Computed values

Cs2MgICl3 (Immm) by PET-OMAD-S (machine-learned potential) (remark: doubtful: the cell and its end members may not have kept one structure) -> formation energy referenced to the I4/mmm phases of Cs₂MgCl₄ and Cs₂MgI₄ 59.68 meV/atom